Calculated properties

According to r2SCAN, Sc2Mg3In in Fmmm has a log moment slope with log volume of -0.01 and a hydrostatic bulk modulus of 53.8 GPa.
At the r2SCAN level, orthorhombic InZnSc₃ in #63 shows a log moment slope with log volume of 0.02 and a hydrostatic bulk modulus of 71.3 GPa.
At the r2SCAN level, tetragonal RuMnSi₂ in #123 shows a log moment slope with log volume of 4.04 and a hydrostatic bulk modulus of 257 GPa.
At the r2SCAN level, tetragonal V₅Ge₃ in #140 shows a log moment slope with log volume of 6.21 and a hydrostatic bulk modulus of 142 GPa.
At the r2SCAN level, orthorhombic WV₂Nb₂ in #63 shows a log moment slope with log volume of 15.2 and a hydrostatic bulk modulus of 180 GPa.
At the r2SCAN level, rhombohedral GaAg₂Ba₄ in #166 shows a log moment slope with log volume of 0.78 and a hydrostatic bulk modulus of 20.0 GPa.
According to r2SCAN, tetragonal Rh₄Ni₂Sc₂C in #139 has a log moment slope with log volume of 1.15 and a hydrostatic bulk modulus of 203 GPa.
At the r2SCAN level, TaNiAl in Amm2 shows a log moment slope with log volume of 4.63 and a hydrostatic bulk modulus of 193 GPa.
At the r²SCAN+rVV10 level, tetragonal SnSrBa₂N in #123 shows a log moment slope with log volume of 0.17 and a hydrostatic bulk modulus of 40.3 GPa.
According to r2SCAN, orthorhombic RuNiCoTa in #47 has a log moment slope with log volume of 1.66 and a hydrostatic bulk modulus of 234 GPa.
According to r2SCAN, hexagonal Co₃HoB₂ in #191 (remark: 4f moments left out) has a log moment slope with log volume of 3.07 and a hydrostatic bulk modulus of 212 GPa.
According to r2SCAN, Fe3NiAs4 in Pm has a log moment slope with log volume of 2.29 and a hydrostatic bulk modulus of 98.7 GPa.